DFT results

Calculations on Fe2CoPt5 (P4/mmm) (in the Fe2CoNi5 lattice) with r2SCAN+rVV10 yield a net magnetization of 1.12 μB per atom. Calculations on a two-dimensional crystal of Ti2S3Se (in the Hf2S3Se lattice) with PBE yield a mean nearest-neighbour distance of 2.433 Å, an out-of-plane distance between the outermost atoms of 2.797 Å and a ⟨d_NN⟩ (Ti site, 6-fold coordination) of 2.522 Å. Calculations on ZrMo2O8 (zirconium molybdate) (P-3m1) ((0001)-plane biaxial strain: +1.5%) with PBEsol yield a computed bandgap energy of 2.79 eV. Calculations on MnP-type nickel monosilicide (Pnma) with PBEsol yield a longest center-to-vertex distance in the Ni coordination polyhedron of 2.662 Å. With PBE, we obtain for Al3InAs4 (P-43m) (+1% strain along [110], no Poisson relaxation) a lowest q = 0 optical phonon frequency ν_opt (minus sign if imaginary) of 69.34 1/cm. Calculations on BaSrTi2O6 (BST50) (Amm2) (+3% (001) biaxial strain, out-of-plane dimension fixed) with PBE yield a mean nearest-neighbour distance of 2.096 Å, a min. Ba–1NN distance of 2.822 Å and a longest center-to-vertex distance in the Ba coordination polyhedron of 2.991 Å. Calculations on InSbSTe2 (R3m) with PET-OMat-S (machine-learned potential) yield a formation energy of -0.05 eV/atom. With PBEsol, we obtain for Sn5Zn2O7 (C2/m) a directional harmonic mean hole mass ⟨1/m_h*⟩⁻¹ of 0.225 m_e. With PBE, we obtain for ScGaN2 (P4/mmm) a crystal density of 5.472 g/cc, a mean nearest-neighbour distance of 2.207 Å, a cell parameter a of 3.121 Å, a c-axis length of 4.446 Å and a ⟨d_NN⟩ (Ga site, 6-fold coordination) of 2.212 Å. Calculations on CuAu-I-type Ga2AsSb (in the In2AsSb lattice) with PBE yield a mean density of states in a window of roughly ±0.2 eV centred on E_F of 0.458 states/eV per atom. Calculations on NaLa2FeO6 (R-3) (-1% biaxial strain in the (11-20) plane) with PBEsol yield a largest atomic spin magnetic moment of 2.302 μB, a strain energy of 1.843 meV atom⁻¹ and a mean in-plane stress (negative in compression) of -2.237 GPa. With GLLB-SC, we obtain for Pb3GeO4 (Cm) (at 3 GPa) (remark: doubtful) a directional harmonic mean hole mass ⟨1/m_h*⟩⁻¹ of 1.013 m_e. With r²SCAN, we obtain for Pd4SiGe3 (Pm) (at 20 gigapascals) a volume of 14.2 Å³ per atom. Calculations on Rb2Ni2Ge2O7 (P-31m) with PBE+U yield a cell parameter a of 5.312 Å and a c-axis length of 6.896 Å. Calculations on La2FeAlO6 (Fm-3m) (at 6 gigapascals) with LAK (remark: doubtful: the run may have ended in a false, metastable or unconverged electronic or spin state) yield a net magnetization of 0.24 μB per atom. With vdW-DF-cx, we obtain for SbFeO3 (P4mm) a net magnetization of 0.00 μB per atom. With PBE, we obtain for LaYLu2O6 (Pm) a formation energy of -3.45 eV/atom. With r²SCAN, we obtain for Ge2Sb2S2Te3 (Cm) a formation energy of -0.06 eV/atom. With PBEsol, we obtain for InGa2Sb3 (Cm) a cell parameter a of 22.99 Å, a lattice parameter b of 4.426 Å, a c-axis length of 7.642 Å, a crystal density of 5.607 g/cc and a mean nearest-neighbour distance of 2.673 Å. With SevenNet-0 (machine-learned potential), we obtain for Cu2NF (P-4m2) a lowest q = 0 optical phonon frequency ν_opt (minus sign if imaginary) of -56.26 1/cm. Calculations on TaWSe2Te2 (P-6m2) (at 2 gigapascals) with rev-vdW-DF2 yield a mean density of states in a window of roughly ±0.2 eV centred on E_F of 0.543 states/eV per atom. With PBE, we obtain for TiTaN2 (R-3m) a formation energy of -1.31 eV/atom. With PBE, we obtain for FePt2Ni (Pmmm) a net magnetization of 1.06 μB per atom. With PBE, we obtain for NaLiNb2O6 (R3) ((0001)-plane biaxial strain: +1%) (remark: doubtful: the k-points may have missed a band edge, or a crossing of bands) a conduction-band effective mass of 1.61 m_e.